{"formula": "GaTaO4", "sg": "F-43m, No. 216", "xc": "PET-OMAD-S (machine-learned potential)", "frequency of the lowest Γ-point optical mode (negative values denote imaginary frequencies) [cm-1]": 13.63}
{"formula": "alpha-CO", "sg": "P213, No. 198", "case": "at 1.5 GPa", "xc": "vdW-DF3-opt2", "frequency of the lowest Γ-point optical mode (negative values denote imaginary frequencies) [cm-1]": 55.57}
{"formula": "La2Zn2AsSbO2", "sg": "P4mm, No. 99", "xc": "PET-MAD-S 1.6 (machine-learned potential)", "frequency of the lowest Γ-point optical mode (negative values denote imaginary frequencies) [cm-1]": 55.11, "directionally averaged lattice thermal conductivity κL at 300 K [W/(m K)]": 3.560, "lattice thermal conductivity perpendicular to the c axis at 300 K [W/(m K)]": 4.734, "c-axis lattice thermal conductivity at 300 K [W/(m K)]": 1.212, "mean κ_lat of the monoisotopic crystal at T = 300 K [W/(m K)]": 3.577}
{"formula": "K3SbTe3", "sg": "R3m", "xc": "MACE-MPA-0 (machine-learned potential)", "frequency of the lowest Γ-point optical mode (negative values denote imaginary frequencies) [cm-1]": 39.35}
{"formula": "KTiF5", "sg": "Immm, No. 71", "xc": "DFT (r2SCAN)", "frequency of the lowest Γ-point optical mode (negative values denote imaginary frequencies) [cm-1]": 18.73, "average ε∞": 2.023, "directionally averaged long-wavelength refractive index": 1.422}
{"formula": "LaH2Br", "sg": "R-3m, No. 166", "case": "at 3 GPa", "xc": "DFT (LDA)", "frequency of the lowest Γ-point optical mode (negative values denote imaginary frequencies) [cm-1]": 47.04}
{"formula": "B2AsN", "sg": "P-4m2, No. 115", "case": "+1% biaxial strain in the (001) plane", "xc": "GFN1-xTB (tight binding)", "frequency of the lowest Γ-point optical mode (negative values denote imaginary frequencies) [cm-1]": 300.9}
{"formula": "Ni2TaAl3", "sg": "Cmmm, No. 65", "case": "on the lattice of Ti2TaAl3", "xc": "DFT (r2SCAN)", "frequency of the lowest Γ-point optical mode (negative values denote imaginary frequencies) [cm-1]": 41.23}
{"formula": "TlIrTe2", "sg": "P-3m1", "xc": "optB88-vdW", "frequency of the lowest Γ-point optical mode (negative values denote imaginary frequencies) [cm-1]": 36.37}
{"formula": "HgRhF6", "sg": "R-3", "xc": "DFT (r2SCAN)", "frequency of the lowest Γ-point optical mode (negative values denote imaginary frequencies) [cm-1]": 96.11}
{"formula": "YAgSe2", "sg": "P-421m", "xc": "PET-MAD-S 1.6 (machine-learned potential)", "frequency of the lowest Γ-point optical mode (negative values denote imaginary frequencies) [cm-1]": 35.82, "directionally averaged lattice thermal conductivity κL at 300 K [W/(m K)]": 1.712, "lattice thermal conductivity perpendicular to the c axis at 300 K [W/(m K)]": 1.735, "c-axis lattice thermal conductivity at 300 K [W/(m K)]": 1.665, "mean κ_lat of the monoisotopic crystal at T = 300 K [W/(m K)]": 1.721}
{"formula": "Sc3IrRh2Ga3", "sg": "P-62m, No. 189", "xc": "DFT-PBEsol", "frequency of the lowest Γ-point optical mode (negative values denote imaginary frequencies) [cm-1]": 84.63, "ρab (phonon-limited, 300 K) [micro-ohm cm]": 47.49, "ρph(300 K) along c [micro-ohm cm]": 26.99, "λe-ph": 0.469, "conduction-electron mean free path at 300 K [nm]": 6.011}
{"formula": "CdSc3N", "sg": "Pm-3m, No. 221", "case": "on the lattice of MgSc3N", "xc": "DFT-PBEsol", "frequency of the lowest Γ-point optical mode (negative values denote imaginary frequencies) [cm-1]": 130.3}
{"formula": "BaMnGe", "sg": "P4/nmm, No. 129", "case": "at 1 GPa", "xc": "DFT-PBEsol", "frequency of the lowest Γ-point optical mode (negative values denote imaginary frequencies) [cm-1]": 61.72}
{"formula": "HfTa2CN2", "sg": "I4mm, No. 107", "xc": "MACE-MPA-0 (machine-learned potential)", "frequency of the lowest Γ-point optical mode (negative values denote imaginary frequencies) [cm-1]": 90.89}
{"formula": "Sc4GeSe2Te", "sg": "P2/m, No. 10", "xc": "MACE-MPA-0 (machine-learned potential)", "frequency of the lowest Γ-point optical mode (negative values denote imaginary frequencies) [cm-1]": 73.19}